DFT results

gas-phase ligand-exchange reaction TiH$_2$Cl$_2$ + BH$_3$ → TiH$_3$Cl + BH$_2$Cl | ωB97X-D3(BJ) | length of the first reactant's titanium–chlorine bond undergoing reaction: 2.16 Å | Mayer bond order of the reacting Ti-Cl bond in the first reactant: 1.14 | Hirshfeld atomic charge on titanium in reactant 1: 0.48 e | second reactant's reacting B–H bond length: 1.20 Å | B–H Mayer bond order in the second reactant (reacting bond): 0.98 | B Hirshfeld charge (reactant 2): 0.18 e